Simulation summary

We ran DD-r2SCAN + one-dimensional multiphonon theory with HSE06 coupling on As on Hf's site in monoclinic HfO2 (P21/c) (net spin 1 μB at charge -2 and 0 μB at charge -3) (remark: one charge is never the lowest (negative U); the same atoms are lower as another defect; such values missed their lab check badly, and real capture can be far faster) and found that its direct multiphonon electron capture cross-section at room temperature, charge state -2 is 3e-18 cm². When a Sb-on-N substitution (SbN) in β-trisilicon tetranitride (on the N site with 3 Si neighbours at a mean 1.74 Å, net spin 0 μB at charge 0 and 1 μB at charge -1) is calculated with HISS + one-dimensional multiphonon theory with HSE06 coupling (remark: it has rearranged away from the named sites; one charge is never the lowest (negative U); the carrier changes its orbital on the way; from an extrapolated curve; near or past the s-wave limit, so it only shows fast capture; such values missed their lab check badly, and real capture can be far faster), the direct multiphonon electron capture cross-section at room temperature, charge state 0 is 1.6e-14 cm². We ran r2SCAN + one-dimensional multiphonon theory with HSE06 coupling on antisite Ga on the N sublattice (GaN) in alpha-gallium mononitride (net spin 2 μB at charge 0 and 1 μB at charge -1) (remark: other routes probably dominate; such values missed their lab check badly, and real capture can be far faster) and found that its direct multiphonon electron capture cross-section at room temperature, charge state 0 is 2.9e-17 cm². We ran DD-r2SCAN + one-dimensional multiphonon theory with HSE06 coupling on the Zn-C pair (ZnSi–CSi) in elemental silicon-I (net spin 1 μB at charge -1 and 0 μB at charge -2) (remark: the carrier changes its orbital on the way; such values missed their lab check badly, and real capture can be far faster) and found that its direct multiphonon electron capture cross-section at room temperature, charge state -1 is 3.2e-19 cm².